Crystal & Symmetry & System & Functional & Remark & Result \\
\hline
orthorhombic SrAg2AlSe4 & I222 & - & TASK & - & density of states N(E) averaged over approximately E_F ± 0.4 eV 0.258 states/eV per atom \\
tetragonal MnPt7 & I4/mmm & magnesium-on-manganese substitution, on 1 of 4 sublattice sites & r2SCAN & - & density of states N(E) averaged over approximately E_F ± 0.4 eV 0.981 states/eV per atom; spin polarization near E_F -0.76 %; maximum spin magnetic moment on a single atom 4.287 μ_B \\
monoclinic MgAl2GeN4 & Pm & neutral germanium self-interstitial, 32-atom host supercell & DD-PBE0 & - & calculated max. energy gap near E_F 2.701 eV; calculated energy gap between occupied and unoccupied states 2.701 eV \\
trigonal Pd2CuAl3 & P-3m1 & - & EAM (force field) & without LO-TO splitting & maximum zone-center phonon frequency (no LO-TO splitting) 255 cm^-1 \\
Hf2CoAu & P21/m & (010) surface, 4.2 Å film & PBEsol & - & WF 4.23 eV \\
triclinic Ni12P5 & P-1 & neutral vacancy on the phosphorus sublattice (10-fold site), 34-atom host supercell & r2SCAN & doubtful: the average over energy may be far from the value at the Fermi level itself, and can even change the other way & density of states N(E) averaged over approximately E_F ± 0.4 eV 0.514 states/eV per atom \\
hexagonal Sc3Au2CuZn3 & P-62m & (10-10) slab, thickness t = 12.2 Å & vdW-DF & - & density of states N(E) averaged over approximately E_F ± 0.2 eV 0.842 states/eV per atom \\
CsCl-type TiRu & - & copper-on-titanium substitution, 25% Cu substitution & r2SCAN & - & density of states N(E) averaged over approximately E_F ± 0.4 eV 0.662 states/eV per atom \\
tetragonal RhAl3 & P4_2/mnm & gallium-on-aluminum substitution (2-fold site), on 1 of 24 sublattice sites & PET-OMat-S (machine-learned potential) & - & ΔE_sub 0.15 eV \\
Cs2PuCl6 & P-3m1 & Se substituting for Cl, 1 in 18 & PBEsol+U & doubtful & cell spin magnetic moment 11 μ_B; maximum spin magnetic moment on a single atom 4.107 μ_B \\
hexagonal ZrFeSb & P6_3mc & (10-10) slab, thickness t = 11.2 Å & HISS & doubtful: it includes the strain energy of another functional's geometry & specific surface energy 1.14 J/m2 \\
Na2PdSe2 & Cmc21 & (100) surface, 7.4 Å film & r2SCAN & - & valence band maximum below the vacuum level 3.96 eV \\
monoclinic aluminium niobate & - & (110) slab, thickness t = 10.7 Å & rVV10 & - & EA 3.64 eV \\
Mg5Pt2 & P-1 & neutral Mg vacancy (next to 4 Mg and 4 Pt), 28-atom cell, Pt-rich & MACE-MPA-0 (machine-learned potential) & - & formation energy 0.81 eV \\
Fe13Ge3 & Pm-3m & Pd substituting for Ge, 1 in 6 & r2SCAN & - & density of states N(E) averaged over approximately E_F ± 0.4 eV 0.614 states/eV per atom; spin polarization near E_F -44.76 %; cell spin magnetic moment 69.13 μ_B; maximum spin magnetic moment on a single atom 2.861 μ_B \\
LuNi & - & (010) film, about 8 Å thick, with La for the outermost Lu & HSE06 & - & WF 2.95 eV \\